Calculated properties

* LaLu5IrS2 [Amm2]: HSE electronic density of states near the Fermi level (within about 0.2 eV) 0.697 states/eV per atom
* HfZr5C6 [P6/mmm]: GGA-PBEsol B0 201 GPa